MoWVReS8 (Cm, monoclinic) by HSE06+D3(BJ) (remark: doubtful: it includes the strain energy of another functional's geometry) -> alloy formation enthalpy from the Imm2 parent compounds W2VReS8 and Mo2VReS8 -1.160 meV atom⁻¹